| Formula | Space group | System | Functional | Calculated smallest direct gap [eV] |
|---|---|---|---|---|
| orthorhombic MgCdS2 | Pmn21 | - | r2SCAN | 2.510 |
| hexagonal Ga2CuAgO4 | P-6m2 | -3.6% biaxial strain parallel to (0001), zero out-of-plane strain | r²SCANh | 2.851 |
| trigonal InSc2N3 | P-3m1 | uniaxial [0001] strain of +0.5% | DD-PBE0 | 2.830 |
| hexagonal CaCsCO3F | P-6m2 | - | LDA | 4.141 |
| orthorhombic Al2CaSe4 | Cccm | - | SOGGA11-X | 5.663 |
| orthorhombic Bi2S2BrI | Pmm2 | lattice parameters set to Lu2S2BrI values | HSE06+D3 | 2.358 |
| GaAl2PAs2 | P3m1 | at 2 GPa | DD-r²SCANH | 2.566 |
| Ca3BeN2O | P4/mmm | - | HSE06 | 2.335 |